When Ba3Co4Ga4 in I-42m is calculated with r2SCAN meta-GGA, the field gradient Vzz (Co) is -0.89 ×10²¹ V/m², the field gradient's asymmetry (Co) is 0.71, the quadrupole coupling size (Co) is 9.02 MHz, the highest NQR line (Co) is 1.83 MHz, the field gradient Vzz (Ga) is -10.1 ×10²¹ V/m² and the field gradient's asymmetry (Ga) is 0.09.